DFT results

[PET-OMat-S (machine-learned potential)] Cu2 In1 La2 (101) (space group P4/mbm, No. 127), t_film = 7.1 Å: surface energy = 0.9 J/m2
[DFT (PBE)] B2 MgLi (space group Pm-3m), (110) surface, 19.4 Å film: density of states within about 0.2 eV of the Fermi level = 0.485 states/eV per atom
[r2SCAN+D4] Bi1 I1 Te1 (space group P63mc, No. 186), 2D sheet, 4-layer (remark: doubtful): electron affinity = 3.9 eV
[DFT (r2SCAN)] ZrCl3 (space group P63/mcm) (remark: doubtful): density of states within about 0.4 eV of the Fermi level = 0.498 states/eV per atom
[PBE+D3(BJ)] Cl1 Mn1 P1 Zn1 (space group R3m, No. 160) (remark: not the ground state): largest spin moment on one atom = 4.136 μB
[WC] monoclinic TiO (100), t_film = 16.7 Å: calculated band gap = 0.0 eV
[DFT (PBEsol)] Ge1 N4 O2 Si2 Zr1 (space group P1, No. 1): density = 3.743 g/cm³, mean distance to the nearest neighbour = 1.734 Å, lattice constant a = 5.146 Å, lattice constant b = 5.505 Å, lattice constant c = 5.508 Å, mean distance from Ge to its 4 nearest neighbours = 1.817 Å
[DFT (PBEsol)] H1 K1 S1 (010) (space group P21/m, No. 11), t_film = 4.9 Å: ionization energy = 5.0 eV